HSE06 run on In2VFCl4 (P4/mmm) (remark: doubtful: the run may have ended in a false, metastable or unconverged electronic or spin state) finished: computed energy band gap = 0.0 eV